Computed values

Formula	Symmetry	Functional	Result
CeYSe$_{3}$	Cmcm, no. 63	r2SCAN+rVV10	field gradient Vzz (Y) -2.94 ×10²¹ V/m²; field gradient's asymmetry (Y) 0.19
Rb$_{2}$MoO$_{2}$S$_{2}$	C2/c, no. 15	r2SCAN+rVV10	field gradient Vzz (Rb) 2.74 ×10²¹ V/m²; field gradient's asymmetry (Rb) 0.72; quadrupole coupling size (Rb) 8.86 MHz; highest NQR line (Rb) 4.79 MHz; field gradient Vzz (Mo) -3.70 ×10²¹ V/m²; field gradient's asymmetry (Mo) 0.99
MnCr2NbO8	Cmmm	r2SCAN+U	field gradient Vzz (Mn) 0.81 ×10²¹ V/m²; field gradient's asymmetry (Mn) 0.59; quadrupole coupling size (Mn) 6.48 MHz; highest NQR line (Mn) 1.83 MHz; field gradient Vzz (Cr) -4.81 ×10²¹ V/m²; field gradient's asymmetry (Cr) 0.81
Na$_{3}$SnSiO$_{4}$(BO$_{3}$)	P2$_{1}$/m, no. 11	r2SCAN meta-GGA	field gradient Vzz (Sn) -3.46 ×10²¹ V/m²; field gradient's asymmetry (Sn) 0.10; field gradient Vzz (Si) 0.60 ×10²¹ V/m²; field gradient's asymmetry (Si) 0.09; field gradient Vzz (B) 2.57 ×10²¹ V/m²; field gradient's asymmetry (B) 0.42
FrSbO$_{3}$	R$\bar{3}$, no. 148	r2SCAN+rVV10	field gradient Vzz (Fr) -3.59 ×10²¹ V/m²; field gradient's asymmetry (Fr) 0.00; field gradient Vzz (Sb) 1.98 ×10²¹ V/m²; field gradient's asymmetry (Sb) 0.00; quadrupole coupling size (Sb) 26.0 MHz; highest NQR line (Sb) 7.80 MHz
CsCaHfF$_{7}$	Cmcm, no. 63	r2SCAN meta-GGA	field gradient Vzz (Cs) -8.65 ×10²¹ V/m²; field gradient's asymmetry (Cs) 0.74; quadrupole coupling size (Cs) 0.717 MHz; highest NQR line (Cs) 0.145 MHz; field gradient Vzz (Ca) -2.40 ×10²¹ V/m²; field gradient's asymmetry (Ca) 0.33
Pd$_{6}$Ga$_{2}$P	P$\bar{6}$2m, no. 189	r2SCAN meta-GGA	field gradient Vzz (Ga) 5.71 ×10²¹ V/m²; field gradient's asymmetry (Ga) 0.00; quadrupole coupling size (Ga) 23.6 MHz; highest NQR line (Ga) 11.8 MHz; field gradient Vzz (P) -0.52 ×10²¹ V/m²; field gradient's asymmetry (P) 0.00
Nb$_{2}$Ni$_{2}$Pt	P4/mbm, no. 127	r2SCAN meta-GGA	field gradient Vzz (Nb) -4.50 ×10²¹ V/m²; field gradient's asymmetry (Nb) 0.56; quadrupole coupling size (Nb) 34.8 MHz; highest NQR line (Nb) 5.65 MHz; field gradient Vzz (Ni) 5.02 ×10²¹ V/m²; field gradient's asymmetry (Ni) 0.21
LaI$_{4}$	P$\bar{1}$, no. 2	r2SCAN+rVV10	field gradient Vzz (La) -5.91 ×10²¹ V/m²; field gradient's asymmetry (La) 0.52; quadrupole coupling size (La) 29.4 MHz; highest NQR line (La) 6.13 MHz
orthorhombic ZnCeRbS3	Cmcm, orthorhombic	r2SCAN+rVV10	field gradient Vzz (Rb) -0.80 ×10²¹ V/m²; field gradient's asymmetry (Rb) 0.59; quadrupole coupling size (Rb) 2.59 MHz; highest NQR line (Rb) 1.37 MHz; field gradient Vzz (Zn) -5.17 ×10²¹ V/m²; field gradient's asymmetry (Zn) 0.08
MgCuGa$_{2}$	R3m, no. 160	r2SCAN meta-GGA	field gradient Vzz (Mg) -0.98 ×10²¹ V/m²; field gradient's asymmetry (Mg) 0.00; quadrupole coupling size (Mg) 4.70 MHz; highest NQR line (Mg) 1.41 MHz; field gradient Vzz (Cu) 1.70 ×10²¹ V/m²; field gradient's asymmetry (Cu) 0.00
La$_{11}$Ru$_{3}$C$_{18}$	R$\bar{3}$, no. 148	r2SCAN meta-GGA	field gradient Vzz (Ru) 14.7 ×10²¹ V/m²; field gradient's asymmetry (Ru) 0.26; quadrupole coupling size (Ru) 163 MHz; highest NQR line (Ru) 48.3 MHz
monoclinic RuK2Cl6	C2/m, #12	r2SCAN+rVV10	field gradient Vzz (Ru) 19.7 ×10²¹ V/m²; field gradient's asymmetry (Ru) 0.11; quadrupole coupling size (Ru) 220 MHz; highest NQR line (Ru) 65.7 MHz
Sc2Rh4GeSi	Amm2	r2SCAN meta-GGA	field gradient Vzz (Ge) 9.41 ×10²¹ V/m²; field gradient's asymmetry (Ge) 0.27; quadrupole coupling size (Ge) 44.6 MHz; highest NQR line (Ge) 7.39 MHz; field gradient Vzz (Si) 2.85 ×10²¹ V/m²; field gradient's asymmetry (Si) 0.49
Cs4CuAgAs2	C2/m	r2SCAN+rVV10	field gradient Vzz (Cs) -6.84 ×10²¹ V/m²; field gradient's asymmetry (Cs) 0.16; quadrupole coupling size (Cs) 0.567 MHz; highest NQR line (Cs) 0.121 MHz; field gradient Vzz (Cu) -8.92 ×10²¹ V/m²; field gradient's asymmetry (Cu) 0.12
Ba$_{2}$ScF$_{8}$	C2/m, no. 12	r2SCAN meta-GGA	field gradient Vzz (Ba) 13.1 ×10²¹ V/m²; field gradient's asymmetry (Ba) 0.89; quadrupole coupling size (Ba) 74.9 MHz; highest NQR line (Ba) 42.1 MHz; field gradient Vzz (Sc) 10.8 ×10²¹ V/m²; field gradient's asymmetry (Sc) 0.25